First-principles data

Compound; Space group; System; Method; Remark; Result
Pd3Se; Cmcm; -; r2SCAN meta-GGA; -; volume 16.7 Å³ per atom
SrCaAu2Zn2; P-3m1; -; DFT-LDA; -; density of states within about 0.2 eV of the Fermi level 0.552 states/eV per atom
LaYP2; R-3m; -; MACE-MPA-0 (machine-learned potential); -; "shear modulus (Hill average) 52.49 GPa; Young's modulus (Hill average) 128.3 GPa; elastic constant C11 140.6 GPa; elastic constant C12 38.13 GPa; elastic constant C13 48.14 GPa; elastic constant C33 142.6 GPa"
Rh3Sn; P63/mmc; (10-10) face, 4.8 Å slab; PBEsol+DMFT; -; "largest lasting moment of a d shell in the paramagnet 0.208 μB; largest instantaneous moment of a d shell 1.276 μB; mass enhancement of the quasiparticles 1.281"
Ba2SI2; C2/m; -; rVV10; -; volume 42.3 Å³ per atom
Cd4HgS4Te; Cm; (010) face, 6.3 Å slab; DFT (PBEsol); -; computed smallest direct gap 1.498 eV
Y4PtAu3; Pmm2; -; r2SCAN meta-GGA; -; "lattice constant a 3.755 Å; lattice constant b 4.616 Å; lattice constant c 10.79 Å"
BaSrPtZn; R3m; -; r2SCAN+SOC; doubtful: it includes the strain energy of another functional's geometry; formation energy -0.61 eV per atom
CsNa2TaS4; I-42m; Cd substituting for Na, 1 in 8; r2SCAN meta-GGA; -; "net spin moment of the cell 1 μB; largest spin moment on one atom 0.189 μB"
MgHf4InN2; P-6m2; -; DFT (PBEsol); -; density of states within about 0.4 eV of the Fermi level 0.431 states/eV per atom
Ag5Al4; I4/mmm; neutral interstitial carbon atom, in the aluminum-rich limit, using a cell of 27 atoms; SG4; doubtful: it includes the strain energy of another functional's geometry; formation energy 1.96 eV
MgGa8; I4/mmm; -; DFT (PBEsol); -; "density of states within about 0.4 eV of the Fermi level 0.392 states/eV per atom; highest zone-centre vibration of the computed cell 205.4 cm⁻¹"
CaMg5Ga2; Immm; (100) face, 10.1 Å slab; SevenNet-0 (machine-learned potential); -; surface energy 0.65 J/m²
Re2SSe3; P-1; nanosheet, 1-layer slab; HSE06+D3; -; ionization energy 5.83 eV
SnTe3; P4/nmm; (100) face, 4.4 Å slab; DFT (PBEsol); doubtful; density of states within about 0.2 eV of the Fermi level 0.303 states/eV per atom
SnGeBi2Se5; Cm; (010) face, 5.8 Å slab; SCAN+rVV10; -; ionization energy 4.97 eV
NbNi3; P63/mmc; (0001) face, 4.3 Å slab; DFT (PBEsol); -; surface energy 2.32 J/m²
RuRh; -; thin (10-11)-oriented layer, t_film ≈ 9 Å, surface ∥ parent {20-21}_hex, Co replacing the outermost Rh; DFT (PBEsol); -; work function 4.66 eV
SrY2Te4; P2/m; neutral yttrium vacancy defect (site 2 of 2), 28-atom simulation cell, with respect to the elemental phases; r2SCAN meta-GGA; -; formation energy 7.03 eV
NaCd2InS4; I-42m; (100) face, 15.1 Å slab; r2SCAN+SOC; doubtful: it includes the strain energy of another functional's geometry; surface energy 0.61 J/m²
Sc2IrAl; Fm-3m; -; r2SCAN+SOC; -; density of states within about 0.4 eV of the Fermi level 0.349 states/eV per atom
Y5CS5; C2/m; -; r2SCAN meta-GGA; -; shortest distance between two atoms 2.515 Å
Ti3Nb2; I4/mmm; neutral niobium vacancy defect, in the niobium-rich limit, using a cell of 25 atoms; r2SCAN+SOC; doubtful: it includes the strain energy of another functional's geometry; formation energy 1.20 eV
Li2Ba2SbBi; P-6m2; -; r2SCAN+D4; -; hole mass (harmonic mean over directions) 0.251 m_e
Sc3As2Se; C2/c; -; HSE06 hybrid DFT; -; computed band gap 0.00 eV
A15 chromium; -; (001) face, 12.9 Å slab; r2SCAN meta-GGA; doubtful; shortest distance between two atoms 2.194 Å
CoPdNi6; Cmmm; gold on the nickel site (site 3 of 3), 1-in-24 replacement; DFT (PBEsol); -; "density of states within about 0.4 eV of the Fermi level 1.387 states/eV per atom; spin polarisation near the Fermi level -65.97 %; net spin moment of the cell 22.95 μB; largest spin moment on one atom 1.847 μB"
double perovskite NaLaFeWO6; -; lutetium on the lanthanum site, 1-in-4 replacement; HSE06 hybrid DFT; -; substitution energy 0.38 eV
Sr2MnTeO6; I4/m; -; r2SCAN meta-GGA; not the ground state; volume 13.0 Å³ per atom
Zr2PdAl; P4/mmm; hafnium on the zirconium site, 1-in-16 replacement; rev-vdW-DF2; -; density of states within about 0.4 eV of the Fermi level 0.758 states/eV per atom
CuAsSe; Pnma; -; HLE17; -; density of states within about 0.4 eV of the Fermi level 0.086 states/eV per atom
Hf2NiGe2; C2/m; -; MACE-MPA-0 (machine-learned potential); -; formation energy -0.70 eV per atom